{"compound": "gold silver indium antimonide Au7AgIn2Sb2", "space_group": "C2/m, monoclinic", "method": "GAM", "density of states within about 0.4 eV of the Fermi level [states/eV per atom]": 0.410}
{"compound": "intermetallic Ag2InGa2Sn3", "space_group": "C222, orthorhombic", "method": "r2SCAN meta-GGA", "density of states within about 0.4 eV of the Fermi level [states/eV per atom]": 0.374}
{"compound": "C8Hf2Nb2Ta3Ti", "space_group": "P1, triclinic", "method": "r²SCAN+SOC", "remark": "doubtful: it includes the strain energy of another functional's geometry", "energy of mixing from HfNbTi2C4 and HfNbTa2C4 in the C2/m structure [meV/atom]": -13.02}
{"compound": "intermetallic Pd3ZnIn2 (110) surface", "space_group": "P4/mmm, tetragonal", "system": "thickness t = 11.2 Å", "method": "r2SCAN meta-GGA", "surface energy [J/m²]": 0.98}
{"compound": "intermetallic MnFe4Ni5", "space_group": "P4/m, tetragonal", "method": "DFT (PBEsol)", "remark": "without LO-TO splitting", "top optical phonon [cm⁻¹]": 305}
{"compound": "intermetallic WCoNi2", "space_group": "I4/mmm, tetragonal", "method": "HSE03", "remark": "doubtful: the cells may be in different spin or electronic states, so their differences needn't come from the stated change", "density of states within about 0.2 eV of the Fermi level [states/eV per atom]": 0.505}
{"compound": "yttrium palladium germanide Y2PdGe", "space_group": "Amm2, orthorhombic", "system": "(110) face, thickness t = 11.5 Å", "method": "r2SCAN meta-GGA", "calculated band gap [eV]": 0.00}
{"compound": "intermetallic Pd7Cu2", "space_group": "P-31m, trigonal", "system": "zinc substituting for copper, doped with 25% zinc", "method": "rev-vdW-DF2", "density of states within about 0.4 eV of the Fermi level [states/eV per atom]": 1.223}